| compound | space group | case | functional | calculated band gap E_g [eV] |
|---|---|---|---|---|
| AuNi3Hf4 | Pm, #6 | - | HSE06 | 0.00 |
| MgHgTe2 | P3m1 | (11-20) surface, 4.6 Å film | HSE06 | 2.92 |